compound & system & method & remark & result \\
\hline
insertion channel of the gas-phase SiCl2 + MoO2Cl2 reaction leading to MoO2(SiCl3)Cl & - & ωB97X-D3(BJ) & - & reacting Mo-Cl bond length in reactant 1 2.24 Å; Mo–Cl Mayer bond order in the first reactant (reacting bond) 1.00; net charge on the Mo atom in reactant 1 by Hirshfeld partitioning 0.89 e \\
the reactant complex of the gas-phase protolysis MoCl5 + CH3OH → Mo(CH3O)Cl4 + HCl & doublet & ωB97X-D3(BJ) & - & length of the Mo–Cl bond that is cleaved in the reaction 2.31 Å; Mayer bond order (MBO) of the Mo–Cl bond cleaved during the reaction 1.05; length of the H–O bond that is cleaved in the reaction 0.97 Å; Mayer bond order (MBO) of the H–O bond cleaved during the reaction 0.93; Mo–O distance (bond formed in the reaction) 2.29 Å; Mo-O Mayer bond order (bond formed by the reaction) 0.32 \\
entrance-channel complex of the gas-phase MoOCl4 + HCOOH → MoO(HCOO)Cl3 + HCl protolysis & S = 0 & ωB97X-D3(BJ) & - & length of the Mo–Cl bond that is cleaved in the reaction 2.37 Å; Mayer bond order (MBO) of the Mo–Cl bond cleaved during the reaction 0.90; length of the H–O bond that is cleaved in the reaction 0.99 Å; Mayer bond order (MBO) of the H–O bond cleaved during the reaction 0.89; Mo–O distance (bond formed in the reaction) 2.40 Å; Mo-O Mayer bond order (bond formed by the reaction) 0.23 \\
TS of MoCl5(g) + Si(OOH)(OSiH3)3(g) → Mo(OOSi(OSiH3)3)Cl4(g) + HCl(g) & doublet path; second reactant: a molecular model of a hydroperoxide; surface modeled: silica & ωB97X-D3(BJ) & another of the model's groups binds in the highest saddle, which may lie too low & r(Mo–Cl) for the bond being broken 2.59 Å; Mayer bond order of the breaking Mo–Cl bond 0.63; r(H–O) for the bond being broken 1.29 Å; Mayer bond order of the breaking H–O bond 0.35; r(Mo–O) for the bond being formed 2.10 Å; forming-bond Mo-O Mayer BO 0.55 \\
prereaction complex for the insertion MoCl4(g) + SiH2(g) → Mo(SiH2Cl)Cl3(g) & 2S+1 = 3 & ωB97X-D3(BJ) & - & length of the Mo–Cl bond that is cleaved in the reaction 2.33 Å; Mayer bond order (MBO) of the Mo–Cl bond cleaved during the reaction 0.75; Mo–Si distance (bond formed in the reaction) 3.00 Å; Mo-Si Mayer bond order (bond formed by the reaction) 0.29; Si–Cl distance (bond formed in the reaction) 2.34 Å; Si-Cl Mayer bond order (bond formed by the reaction) 0.59 \\
gas-phase ligand exchange MoCp(CO)2(NO) + AlCl3 → MoCl(CO)2(NO) + AlCpCl2 & - & ωB97X-D3(BJ) & - & interatomic distance R(Mo-Cl) of the newly created bond in the first product 2.31 Å; Mo-Cl Mayer BO (bond formed, product 1) 0.88; Hirshfeld charge of Mo in the first product 0.47 e; newly formed Al–C bond distance in product 2 2.19 Å; Mayer bond order (MBO) of the newly formed Al–C bond in the second product 2.18; Hirshfeld partial charge q(Al) in the second product 0.46 e \\
protonolysis reaction MoCl4(g) + CH3OH(g) → Mo(CH3O)Cl3(g) + HCl(g) & - & ωB97X-D3(BJ) & - & reacting Mo-Cl bond length in reactant 1 2.22 Å; Mo–Cl Mayer bond order in the first reactant (reacting bond) 1.12; net charge on the Mo atom in reactant 1 by Hirshfeld partitioning 0.61 e; bond distance d(H–O) (reactant 2, reacting bond) 0.96 Å; Mayer bond order of the reacting H-O bond in the second reactant 0.98 \\
vapor-phase conversion of MoCl5 and AlH3 into MoHCl4 and AlH2Cl by exchange of ligands & - & ωB97X-D3(BJ) & - & reacting Mo-Cl bond length in reactant 1 2.28 Å; Mo–Cl Mayer bond order in the first reactant (reacting bond) 1.13; net charge on the Mo atom in reactant 1 by Hirshfeld partitioning 0.65 e; bond distance d(Al–H) (reactant 2, reacting bond) 1.59 Å; Mayer bond order of the reacting Al-H bond in the second reactant 0.95; Hirshfeld atomic charge q(Al) in the second reactant 0.49 e \\